DFT results

DD-PBE0 on HSE06 geometries run on zinc oxide (ZnO), complex of Zn-site In and Zn-site Cu, charge +1, spin 1/2, about C1 symmetry, nucleus: Zn with 4 O at 1.94 to 2.00 Å, 3.34 Å from the atom with the most spin (remark: the isotropic part lacks core polarization) finished: ⁶⁷Zn isotropic hyperfine interaction A_iso = -1.85 MHz, axial hyperfine parameter b(⁶⁷Zn) (where A∥ = a + 2b) = 0.18 MHz